Calculated properties

We ran r2SCAN on MgNbCu4 [F-43m] and found that its average DOS within approximately ±0.2 eV of the Fermi level is 0.731 states/eV per atom. When CoNi2Cu [P4/mmm] (on the lattice of CoPt2Cu) is calculated with SCAN, the average DOS within approximately ±0.2 eV of the Fermi level is 1.008 states/eV per atom, the mean Fermi velocity ⟨vF⟩ is 2.997 10⁵ m/s, the electron spin polarization in an energy window around EF is -65.71 % and the max. atomic spin moment ms is 2.049 Bohr magnetons. We ran PET-MAD-S 1.6 (machine-learned potential) on Cr2Co [Fd-3m] (ε_biax = -1.5% in the (111) plane, all other strains zero) and found that its frequency of the lowest Γ-point optical mode (negative values denote imaginary frequencies) is 144.9 cm-1. We ran r²SCAN+rVV10 on CoPt8 [I4/mmm] (+0.75% equibiaxial strain in (001)) and found that its net magnetic moment μ is 0.46 μB/atom.